First-principles data

| Crystal | Space group | Method | Total magnetic moment per atom [μ_B/atom] |
|---|---|---|---|
| NbFeSi2 | Pbam | r²SCAN | 0.00 |